FSG (SiOF) with 7 at.% F (modeled as Si$_{36}$F$_8$O$_{68}$), one Xe atom, one amorphous cell, at its Si11O11 ring bottleneck, nearest atom 2.09 Å from the center in the gas-free matrix, minimum penetrant–matrix distance Xe–O 2.99 Å | rev-vdW-DF2 on r2SCAN+rVV10 geometries (remark: not checked against measurements; the glass is a bond-switching model) | overall permeation barrier along the optimal minimum-energy path (MEP) through the glass, referenced to the isolated gas species: 1.49 eV | activation energy for diffusion, from the most stable site to the top of the easiest path through the glass: 1.66 eV
organosilicate glass (SiCOH) with one methyl group to three Si (modelled as Si30C10O55H30), one HCl molecule, at one cell's bottleneck, in a ring of 13 Si and 13 O atoms, centred 1.07 Å from the nearest atom of the undisturbed glass, closest contact H to O 1.76 Å | PBE0-D3(BJ) on r2SCAN+rVV10 geometries (remark: not checked against measurements; the glass is a bond-switching model; one of the path's saddles is unconfirmed, so the barrier may be too low; the top is approximate, as no saddle converged) | overall permeation barrier along the optimal minimum-energy path (MEP) through the glass, referenced to the isolated gas species: 0.30 eV | activation energy for diffusion, from the most stable site to the top of the easiest path through the glass: 0.74 eV
hydrogenated amorphous carbon (a-C:H) with 36% H (modelled as C96H54), one NO molecule, at one cell's bottleneck, in a ring of 21 C atoms, centred 1.29 Å from the nearest atom of the undisturbed glass, closest contact O to H 2.07 Å | r2SCAN+rVV10 (remark: not checked against measurements; the glass is a bond-switching model; the search can miss sites where the gas takes an electron or reacts) | overall permeation barrier along the optimal minimum-energy path (MEP) through the glass, referenced to the isolated gas species: 0.90 eV | activation energy for diffusion, from the most stable site to the top of the easiest path through the glass: 1.32 eV | ΔZPE (permeation barrier): 0.04 eV
amorphous SiBCN with 8% H (modelled as Si28B24N54C8H10), one H2 molecule, at one cell's bottleneck, in a ring of 4 Si, 3 B and 7 N atoms, centred 1.89 Å from the nearest atom of the undisturbed glass, closest contact H to N 1.93 Å | rev-vdW-DF2 on r2SCAN+rVV10 geometries (remark: not checked against measurements; the glass is a bond-switching model; for the intact gas, which may also react with the glass) | overall permeation barrier along the optimal minimum-energy path (MEP) through the glass, referenced to the isolated gas species: 1.22 eV | activation energy for diffusion, from the most stable site to the top of the easiest path through the glass: 1.40 eV
hydrogenated amorphous silicon carbonitride (a-SiCN:H, 39 at.% H, Si$_{36}$N$_{22}$C$_{28}$H$_{54}$ cell), one He atom, one cell's bottleneck, 12 Si/5 C/7 N ring, center 1.76 Å from nearest pristine-glass atom, min. contact 1.93 Å (He–H) | PBE0-D3(BJ) on r2SCAN+rVV10 geometries (remark: not checked against measurements; the glass is a bond-switching model) | overall permeation barrier along the optimal minimum-energy path (MEP) through the glass, referenced to the isolated gas species: 0.37 eV | activation energy for diffusion, from the most stable site to the top of the easiest path through the glass: 0.41 eV
glassy HfAl$_2$O$_5$, one He atom | r2SCAN+rVV10 (remark: not checked against measurements; a learned potential made the glass) | median E$_a$ for permeation (highest transition state on the easiest route through the glass vs. the free gas, n = 5 cells): 1.61 eV | E$_{top}$ − E$_{gas}$ for permeation, ZPE included (highest point of the easiest path through the glass above the free-gas level, 5-cell median): 1.70 eV | overall diffusion barrier along the optimal minimum-energy path (MEP) through the glass, referenced to the lowest-energy site (5-cell median): 1.32 eV | E$_{top}$ − E$_{site}$ for diffusion, ZPE included (highest point of the easiest path through the glass above the lowest-energy site, 5-cell median): 1.35 eV
carbon-bridged OSG (SiCOH) with bridging CH$_2$:O = 1:3 (model Si$_{32}$C$_{16}$O$_{48}$H$_{32}$), one NO molecule, one cell's permeation bottleneck, inside a 8 Si/2 C/6 O ring, center 1.35 Å from the nearest original glass atom position, tightest contact 2.33 Å from O to H | r2SCAN+rVV10 (remark: not checked against measurements; the glass is a bond-switching model; the search can miss sites where the gas takes an electron or reacts) | overall permeation barrier along the optimal minimum-energy path (MEP) through the glass, referenced to the isolated gas species: 0.31 eV | ΔZPE (permeation barrier): 0.04 eV
glassy GeS$_2$, one Ar atom, bottleneck geometry for a single cell: centre to nearest atom of the empty glass 2.17 Å, shortest guest–glass separation Ar···S 3.23 Å | r2SCAN on r2SCAN+rVV10 geometries (remark: not checked against measurements; a learned potential made the glass; the top is approximate, as no saddle converged) | overall permeation barrier along the optimal minimum-energy path (MEP) through the glass, referenced to the isolated gas species: 0.78 eV | activation energy for diffusion, from the most stable site to the top of the easiest path through the glass: 0.67 eV
carbon-doped oxide (SiCOH) with two CH3 for every three Si (amorphous Si$_{27}$C$_{18}$O$_{45}$H$_{54}$ model), one Ar atom, bottleneck geometry for a single cell: centre to nearest atom of the empty glass 1.54 Å, shortest guest–glass separation Ar···H 2.60 Å | PBE0-D3(BJ) on r2SCAN+rVV10 geometries (remark: not checked against measurements; the glass is a bond-switching model) | overall permeation barrier along the optimal minimum-energy path (MEP) through the glass, referenced to the isolated gas species: 0.33 eV | activation energy for diffusion, from the most stable site to the top of the easiest path through the glass: 0.53 eV
hydrogenated amorphous silicon carbonitride (SiCN:H) with 21% H (modelled as Si46N32C26H28), one He atom, at one cell's bottleneck, in a ring of 6 Si, 4 C and 2 N atoms, centred 1.35 Å from the nearest atom of the undisturbed glass, closest contact He to H 1.80 Å | PBE0-D3(BJ) on r2SCAN+rVV10 geometries (remark: not checked against measurements; the glass is a bond-switching model) | overall permeation barrier along the optimal minimum-energy path (MEP) through the glass, referenced to the isolated gas species: 1.20 eV | activation energy for diffusion, from the most stable site to the top of the easiest path through the glass: 1.25 eV
amorphous SiO2, one H2 molecule, at one cell's bottleneck, in a ring of 9 Si and 9 O atoms, centred 2.6 Å from the nearest atom of the undisturbed glass, closest contact H to O 2.39 Å | r2SCAN+rVV10 (remark: not checked against measurements; a learned potential made the glass; one of the path's saddles is unconfirmed, so the barrier may be too low) | overall permeation barrier along the optimal minimum-energy path (MEP) through the glass, referenced to the isolated gas species: -0.01 eV | activation energy for diffusion, from the most stable site to the top of the easiest path through the glass: 0.11 eV | ΔZPE (permeation barrier): 0.06 eV
phosphosilicate glass with one P to eight Si (modelled as Si32P4O74), one Cl2 molecule, at one cell's bottleneck, in a ring of 9 Si, 1 P and 10 O atoms, centred 1.9 Å from the nearest atom of the undisturbed glass, closest contact Cl to O 2.76 Å | rev-vdW-DF2 on r2SCAN+rVV10 geometries (remark: not checked against measurements; the glass is a bond-switching model) | overall permeation barrier along the optimal minimum-energy path (MEP) through the glass, referenced to the isolated gas species: 1.65 eV | activation energy for diffusion, from the most stable site to the top of the easiest path through the glass: 1.56 eV